Computed values

formula, space group, functional, E_f [eV atom⁻¹]
SrBeSi, P63/mmc, r2SCAN, -0.33